First-principles data

Task: estimate the HSE result for the SrIn2I4 (100) surface in C2/m (12.2 Å film).
Answer: mean nearest-neighbor separation 3.257 Å, film thickness t from the outermost nuclear positions 10.63 Å and minimum interatomic distance 3.241 Å